* Ti3MoS7Se in P3m1, +3.6% uniaxial strain along [11-20], other dimensions held: WC (remark: doubtful) mean density of states in a window of roughly ±0.4 eV centred on EF 0.337 states/eV per atom
* ordered Ta3.5Nb0.5CN in Pm: r2SCAN+SOC mean density of states in a window of roughly ±0.4 eV centred on EF 0.363 states/eV per atom
* CaMnSO2 in P4/mmm: GGA-PBE mean density of states in a window of roughly ±0.4 eV centred on EF 0.283 states/eV per atom, largest atomic spin magnetic moment 2.550 μB
* Ag2CuSn in P3m1, at 8 GPa: optB88-vdW mean density of states in a window of roughly ±0.4 eV centred on EF 0.319 states/eV per atom
* WReO6 in Pmma, +3% uniaxial strain along [100]: GGA-PBE mean density of states in a window of roughly ±0.4 eV centred on EF 0.137 states/eV per atom
* CoNi4Si10 in R-3m, -2.25% uniaxial strain along [0001], other dimensions held: WC mean density of states in a window of roughly ±0.4 eV centred on EF 0.216 states/eV per atom
* La5Pb3 in P63/mcm, on the lattice of La5Sn3: PBE+D3(BJ) mean density of states in a window of roughly ±0.4 eV centred on EF 1.058 states/eV per atom
* Pt2Se3Te in P-3m1: r2SCAN+rVV10 mean density of states in a window of roughly ±0.4 eV centred on EF 0.278 states/eV per atom
* HfCo6Ge6 in P6/mmm, +2% uniaxial strain along [11-20]: GGA-PBEsol mean density of states in a window of roughly ±0.4 eV centred on EF 0.715 states/eV per atom, energy difference ΔE with respect to the unstrained lattice 4.175 meV atom⁻¹, stress along the uniaxial loading direction (positive for tension) 5.220 GPa
* CoMnSSe in R3m: PBE+rVV10L mean density of states in a window of roughly ±0.4 eV centred on EF 0.625 states/eV per atom, spin polarization around the Fermi energy -13.47 %, largest atomic spin magnetic moment 3.587 μB
* HfZr5N6 in C2/m: GGA-PBE mean density of states in a window of roughly ±0.4 eV centred on EF 0.301 states/eV per atom
* FePtNi6 in Cmcm: rVV10 mean density of states in a window of roughly ±0.4 eV centred on EF 1.186 states/eV per atom, spin polarization around the Fermi energy -50.24 %, largest atomic spin magnetic moment 2.831 μB
* RuCo2Ni2Si10 in R3m, +3% uniaxial strain along [1-100], other dimensions held: GGA-PBEsol mean density of states in a window of roughly ±0.4 eV centred on EF 0.290 states/eV per atom, energy difference ΔE with respect to the unstrained lattice 8.556 meV atom⁻¹, stress along the uniaxial loading direction (positive for tension) 7.113 GPa
* cubic perovskite strontium ferrate(IV), spins alternating (001) planes: PW91 mean density of states in a window of roughly ±0.4 eV centred on EF 0.278 states/eV per atom, largest atomic spin magnetic moment 2.889 μB [observed: SrFeO3 (cubic perovskite, Pm-3m): ordered moment 2.7 μB (for Fe, 77 K, stoichiometric, helical order)]
* Ni4Cu5Sn3 in P3m1: GGA-PBEsol mean density of states in a window of roughly ±0.4 eV centred on EF 0.461 states/eV per atom
* Mg14AgSb in P-6m2, +2% uniaxial strain along [0001], other dimensions held: TPSS mean density of states in a window of roughly ±0.4 eV centred on EF 0.387 states/eV per atom
* Pt4Ni4Pd3Si5 in Pm, +0.75% shear strain between [010] and [001]: r²SCAN mean density of states in a window of roughly ±0.4 eV centred on EF 0.456 states/eV per atom
* Sr3CrN3 in P63/m, +1% uniaxial strain along [0001]: DFT-LDA mean density of states in a window of roughly ±0.4 eV centred on EF 0.307 states/eV per atom
* W3SnS6Se2 in Pm: optB88-vdW mean density of states in a window of roughly ±0.4 eV centred on EF 0.188 states/eV per atom
* MgNi2-type TaCo2: r²SCAN mean density of states in a window of roughly ±0.4 eV centred on EF 1.228 states/eV per atom, spin polarization around the Fermi energy -10.12 %, largest atomic spin magnetic moment 1.456 μB
* PbSi7 in Pm: GGA-PBE mean density of states in a window of roughly ±0.4 eV centred on EF 0.081 states/eV per atom
* VSnS4 in P2/m: DFT-LDA (remark: not the ground state) mean density of states in a window of roughly ±0.4 eV centred on EF 0.538 states/eV per atom, largest atomic spin magnetic moment 0.909 μB
* Ti3VO8 in C2/m: WC (remark: doubtful) mean density of states in a window of roughly ±0.4 eV centred on EF 0.283 states/eV per atom, spin polarization around the Fermi energy 84.98 %
* elemental bismuth-II: r²SCAN mean density of states in a window of roughly ±0.4 eV centred on EF 0.515 states/eV per atom, structural energy difference relative to the Pm-3m form 14.85 meV atom⁻¹